With r2SCAN, we obtain for HgW6O18 (space group P6) a modulus of elasticity in shear of 51 GPa and a Young's modulus of elasticity of 135 GPa.
With r2SCAN, we obtain for the (100) surface of rock-salt AlN a valence band maximum below the vacuum level of 4.86 eV. In the lab, AlN (P63mc) shows an ionisation energy of 9.5 eV (air-exposed epitaxial film, unchanged after sputter and anneal, synchrotron ARUPS).
With r²SCAN+rVV10, we obtain for alpha-GeS an aa component of the lattice thermal conductivity tensor at 300 K (BTE with r2SCAN force constants) of 1.90 W m-1 K-1, a lattice thermal cond. κ_latt ∥ b (T = 300 K, r2SCAN, Boltzmann eq.) of 11.04 W m-1 K-1, a r2SCAN BTE lattice thermal conductivity along c at 300 K of 4.25 W m-1 K-1, a r2SCAN BTE mean free path Λ50 at 50% thermal conductivity accumulation at 300 K of 24.4 nm, a direction-averaged phonon thermal conductivity of the isotopically pure crystal at 300 K from the Boltzmann transport equation with r2SCAN of 6.04 W m-1 K-1 and a Γ_4ph/Γ_total of heat-carrying phonons at 300 K (r2SCAN, BTE) of 8.0 %. In experiments on it, the thermal conductivity is 2 W/(m K) (single crystal, 298 K, approximate).
With HSE06, we obtain for ScRhTe (space group F-43m) a calculated minimum direct band gap of 1.07 eV, a density of 7.48 g/cm3 and an energy relative to competing phases of -135 meV/atom.
Calculations on K4TaNb3O8F8 (space group P2/c) with HSE06, on the structure from r²SCANh, of the electrons alone, at long wavelengths yield an index of refraction calculated with HSE06 of 1.727 and a HSE06-calculated refractive-index anisotropy Δn of 0.363.
Calculations on Hf2TiO6 (space group Pbcn) with r2SCAN yield a calculated energy band gap of 3.64 eV.
With r2SCAN, we obtain for Li2ScAlS4 (space group C2) (remark: without LO-TO splitting) a highest Γ-point phonon frequency of 402 1/cm.
With HSEsol, we obtain for Sn2P2S6 (space group Cmc21) a high-frequency dielectric constant ε∞ of 6.71, a min ω_opt(Γ) of -29 1/cm and a maximum zone-center phonon frequency with LO-TO splitting of 647 1/cm.
Calculations on the (102) surface of LiCo3Ni4Si14 (space group C2/m) (spin-unpolarized) with r2SCAN yield a surface energy of 1.42 J m⁻².
Calculations on NbW3C3N (space group Pmm2) with r2SCAN yield a lowest principal value of ρe-ph at 300 K from the r2SCAN functional of 14.96 μΩ cm, a resistivity anisotropy ρ_max/ρ_min (r2SCAN) of 1.40, a phonon contribution to the resistivity at 77 K (Ziman formula, r2SCAN meta-GGA) of 1.12 μΩ cm, a phonon-limited (1/ρ)(dρ/dT) at T = 300 K from r2SCAN of 0.509 % per K, a τ_Drude (300 K, r2SCAN) of 42.7 fs and an unscreened plasma frequency ωp from the r²SCAN functional of 2.62 eV.
With r2SCAN, we obtain for RuSi (space group P-6m2) a density of 7.61 g/cm3, an energy relative to competing phases of 142 meV/atom, an energy of cohesion of 6.00 eV atom⁻¹ and a total density of states (TDOS) at EF of 0.47 per eV per atom. As measured, RuSi (cubic) has a density of 8.246 g/cm³.
With r²SCAN+U, we obtain for LuNiO3 perovskite (space group P21/c) a density of 9.10 g/cm3 and an energy relative to competing phases of -5 meV/atom.
With r²SCAN+rVV10, we obtain for MnAl2Sb2Te (space group P3m1) an atomic volume of 29.7 A^3/atom.
Calculations on CrSi2-type NbGe2 with r2SCAN yield a density of 8.15 g/cm3, an energy relative to competing phases of -33 meV/atom, an energy of cohesion of 5.06 eV atom⁻¹ and a total density of states (TDOS) at EF of 0.47 per eV per atom. When NbGe2 (P6222) is measured, the density is 8.295 g/cm³ (CrSi2 type, X-ray density).
Calculations on chalcopyrite BeSiP2 with HSE06 with spin-orbit coupling yield a DOS effective mass of electrons in the n region of 0.83 m_e and a calculated difference between the lowest direct and fundamental band gaps (E_dir − Eg) of 0.00 eV.
With r2SCAN, we obtain for LiAl3SiSb2 (space group P3m1) a density of 3.53 g/cm3, an energy relative to competing phases of 34 meV/atom and an energy of cohesion of 3.40 eV atom⁻¹.